DFT results

When PbSiGe2 (P2, monoclinic) is calculated with PET-OMat-S (machine-learned potential), the volume is 22.1 Å³ per atom. When Al3Ni (R-3m, rhombohedral) (+0.75% biaxial strain parallel to (0001)) is calculated with DFT (LDA), the volume is 13.7 Å³ per atom.